Calculated properties

transition-state theory on rev-vdW-DF2//r²SCAN+rVV10 predicts that MoCl5 adsorbed on a full inhibitor layer of butanethiol (bound by BuSH + OH* → C4H9S* + H2O; 3.0 per nm²), less one molecule per cell, on hydroxylated monoclinic ZrO2(-111), with 4.5 bridging OH per nm² (1.33 nm² cell) (remark: not checked against measurements; with estimated vibrations) has a Arrhenius activation energy of molecular desorption (400 °C) of 1.92 eV, a log10 of the rate constant of molecular desorption in s⁻¹ (250 °C) of -0.8, a log10 of the rate constant of molecular desorption in s⁻¹ (400 °C) of 3.4 and a log10 of the rate constant of molecular desorption in s⁻¹ (550 °C) of 6.0.